Computed values

Crystal & Symmetry & System & Method & Remark & Result \\
\hline
carbon & Fd$\bar{3}$m & Sn–H defect pair ($\mathrm{Sn_{C}}$–$\mathrm{H_{i}}$), net spin 1 μB at charge 0 and 0 μB at charge -1 & HISS & the pair isn't bound at some charges; such barriers missed their lab check, and real ones can be far lower & Marcus capture barrier (electron capture at charge 0) 1.39 eV \\
bixbyite indium oxide & Ia$\bar{3}$ & Hg-on-In substitution, on the In site with 6 O neighbours at a mean 2.19 Å, net spin 0 μB at charge +1 and 1 μB at charge 0 & DD-r2SCAN & a lower electronic state was found; such barriers missed their lab check, and real ones can be far lower & Marcus capture barrier (electron capture at charge +1) 0.43 eV \\
diamond cubic Si & Fd-3m & Se on Si's site next to Te on Si's site, net spin 1 μB at charge +1 and 0 μB at charge 0 & DD-r2SCAN & depends on the cell's size; such barriers missed their lab check, and real ones can be far lower & Marcus capture barrier (electron capture at charge +1) 0.30 eV \\
h-BN & P63/mmc & C on B's site, net spin 0 μB at charge +1 and 1 μB at charge 0 & DFT-HSE06 & such barriers missed their lab check, and real ones can be far lower & Marcus capture barrier (electron capture at charge +1) 0.99 eV \\
zinc blende gallium arsenide & - & Si–vacancy defect pair ($\mathrm{Si_{As}}$–$\mathrm{V_{Ga}}$), net spin 1 μB at charge -1 and 0 μB at charge -2 & HISS & one charge is never the lowest (negative U); such barriers missed their lab check, and real ones can be far lower & Marcus capture barrier (electron capture at charge -1) 0.62 eV; Marcus capture barrier (hole capture at charge -2) 0.11 eV \\
monoclinic hafnium oxide & P2$_{1}$/c & hafnium–oxygen divacancy ($\mathrm{V_{Hf}}$–$\mathrm{V_{O}}$), on the O site with 3 Hf neighbours at a mean 2.08 Å, net spin 0 μB at charge -2 and 1 μB at charge -3, in a metastable form at charge -3 & HISS & from an extrapolated curve; such barriers missed their lab check, and real ones can be far lower & Marcus capture barrier (electron capture at charge -2) 0.12 eV \\
rutile titanium dioxide & P4$_{2}$/mnm & Ti monovacancy, net spin 0 μB at charge -2 and 1 μB at charge -3, in a metastable form at charge -3 & DFT-HSE06 & one charge is never the lowest (negative U); an unsure charge correction; depends on the cell's size; the host also self-traps holes; from an extrapolated curve; such barriers missed their lab check, and real ones can be far lower & Marcus capture barrier (hole capture at charge -3) 1.40 eV \\
wurtzite AlN & P63mc & Mg on Al's site next to a vacancy of Al, net spin 2 μB at charge -2 and 1 μB at charge -3 & DFT-r2SCAN & the pair isn't bound at some charges; the carrier moves to other atoms on the way, and a lower barrier may exist; such barriers missed their lab check, and real ones can be far lower & Marcus capture barrier (hole capture at charge -3) 1.47 eV \\
4H-silicon carbide & P6$_{3}$mc & Cl–C defect pair ($\mathrm{Cl_{C}}$–$\mathrm{C_{i}}$), on the hexagonal site of C, net spin 0 μB at charge +1 and 1 μB at charge 0, in a metastable form at charge +1 & DFT-HSE06 & it has rearranged away from the named sites; such barriers missed their lab check, and real ones can be far lower & Marcus capture barrier (electron capture at charge +1) 0.05 eV; classical capture barrier from the configuration-coordinate curves (hole capture at charge 0) 2.48 eV; Marcus capture barrier (hole capture at charge 0) 1.80 eV \\
alpha-quartz silica & P3$_{2}$21 & vacancy–H defect pair ($\mathrm{V_{O}}$–$\mathrm{H_{i}}$), net spin 0 μB at charge +3 and 1 μB at charge +2 & DFT-HSE06 & one charge is never the lowest (negative U); the pair isn't bound at some charges; an unsure charge correction; other motions may carry the capture; the carrier changes its orbital on the way; such barriers missed their lab check, and real ones can be far lower & Marcus capture barrier (electron capture at charge +3) 0.64 eV \\
rutile SnO2 & P42/mnm & S on O's site, net spin 1 μB at charge +5 and 0 μB at charge +4 & DFT-HSE06 & one charge is never the lowest (negative U); the same atoms are lower as another defect; it has rearranged away from the named sites; an unsure charge correction; such barriers missed their lab check, and real ones can be far lower & Marcus capture barrier (electron capture at charge +5) 0.08 eV; classical capture barrier from the configuration-coordinate curves (hole capture at charge +4) 0.14 eV; Marcus capture barrier (hole capture at charge +4) 0.12 eV \\
monoclinic gallium oxide & - & Sb-on-Ga substitution, on the Ga site with 6 O neighbours at a mean 2.00 Å, net spin 1 μB at charge +1 and 0 μB at charge 0 & DFT-r2SCAN & one charge is never the lowest (negative U); the host also self-traps holes; from an extrapolated curve; such barriers missed their lab check, and real ones can be far lower & Marcus capture barrier (hole capture at charge 0) 0.60 eV \\
sapphire (alumina) & - & Zn-on-Al substitution, net spin 2 μB at charge +1 and 1 μB at charge 0 & HISS & such barriers missed their lab check, and real ones can be far lower & Marcus capture barrier (hole capture at charge 0) 0.02 eV \\
monoclinic zirconia & - & Ag-on-Zr substitution, net spin 1 μB at charge 0 and 0 μB at charge -1 & HISS & one charge is never the lowest (negative U); the same atoms are lower as another defect; the host also self-traps holes; such barriers missed their lab check, and real ones can be far lower & Marcus capture barrier (hole capture at charge -1) 0.00 eV \\
hafnium silicate & I4$_{1}$/amd & Ti-on-Hf substitution, net spin 1 μB at charge -1 and 2 μB at charge -2 & DD-r2SCAN & the carrier changes its orbital on the way; such barriers missed their lab check, and real ones can be far lower & Marcus capture barrier (electron capture at charge -1) 0.03 eV \\
sinoite (disilicon dinitride oxide) & - & Ni-on-Si substitution, net spin 5 μB at charge +1 and 4 μB at charge 0 & DD-r2SCAN & the spin is unsure; such barriers missed their lab check, and real ones can be far lower & Marcus capture barrier (hole capture at charge 0) 0.02 eV \\
IGZO & P2/m & Al–vacancy defect pair ($\mathrm{Al_{Zn}}$–$\mathrm{V_{In}}$), with its cations ordered, on the In site with 6 O neighbours at a mean 2.19 Å, net spin 1 μB at charge +1 and 2 μB at charge 0, in a metastable form at charge +1 & HISS & the same atoms are lower as another defect; may be a broken-symmetry spin state; one charge is never the lowest (negative U); the spin is unsure; the carrier's state changes on the way, so the curve is extrapolated; such barriers missed their lab check, and real ones can be far lower & Marcus capture barrier (electron capture at charge +1) 0.33 eV \\
beta-silicon nitride & P6$_{3}$/m & C–C defect pair ($\mathrm{C_{Si}}$–$\mathrm{C_{Si}}$), net spin 0 μB at charge -2 and 1 μB at charge -3, in a metastable form at charge -2 & HISS & it has rearranged away from the named sites; one charge is never the lowest (negative U); the carrier changes its orbital on the way; one vibration describes it poorly; such barriers missed their lab check, and real ones can be far lower & Marcus capture barrier (electron capture at charge -2) 0.10 eV \\
HZO & Pc & F–H defect pair ($\mathrm{F_{O}}$–$\mathrm{H_{i}}$), on the O site with 1 Hf + 2 Zr neighbours at a mean 2.11 Å, net spin 1 μB at charge -1 and 0 μB at charge -2 & DD-r2SCAN & one charge is never the lowest (negative U); one vibration describes it poorly; from an extrapolated curve; such barriers missed their lab check, and real ones can be far lower & Marcus capture barrier (electron capture at charge -1) 0.12 eV \\
cubic Y2O3 & Ia-3 & Zn on Y's site, on the Y site with 6 O neighbours at a mean 2.28 Å, net spin 3 μB at charge +2 and 2 μB at charge +1, in a metastable form at charge +1 & DFT-HSE06 & the same atoms are lower as another defect; the spin is unsure; the carrier changes its orbital on the way; the host also self-traps holes; from an extrapolated curve; such barriers missed their lab check, and real ones can be far lower & Marcus capture barrier (hole capture at charge +1) 0.09 eV \\
wurtzite GaN & P63mc & Fe on Ga's site next to a vacancy of Ga, net spin 2 μB at charge 0 and 3 μB at charge -1 & DD-r2SCAN & the spin is unsure; may be a broken-symmetry spin state; the carrier changes its orbital on the way; the carrier moves to other atoms on the way, and a lower barrier may exist; such barriers missed their lab check, and real ones can be far lower & Marcus capture barrier (hole capture at charge -1) 0.72 eV \\
CaF2 & Fm-3m & Na on Ca's site, net spin 2 μB at charge +1 and 1 μB at charge 0 & DD-r2SCAN & the carrier changes its orbital on the way; one vibration describes it poorly; such barriers missed their lab check, and real ones can be far lower & Marcus capture barrier (hole capture at charge 0) 0.02 eV \\
zinc-blende InP & F-43m & Bi on In's site, net spin 0 μB at charge +2 and 1 μB at charge +1 & DFT-r2SCAN & such barriers missed their lab check, and real ones can be far lower & Marcus capture barrier (electron capture at charge +2) 1.05 eV; classical capture barrier from the configuration-coordinate curves (hole capture at charge +1) 0.03 eV; Marcus capture barrier (hole capture at charge +1) 0.03 eV \\
rutile germanium dioxide & - & Ag-on-Ge substitution, net spin 2 μB at charge -1 and 1 μB at charge -2 & HISS & the carrier changes its orbital on the way; such barriers missed their lab check, and real ones can be far lower & Marcus capture barrier (electron capture at charge -1) 0.07 eV; classical capture barrier from the configuration-coordinate curves (hole capture at charge -2) 1.67 eV; Marcus capture barrier (hole capture at charge -2) 1.46 eV \\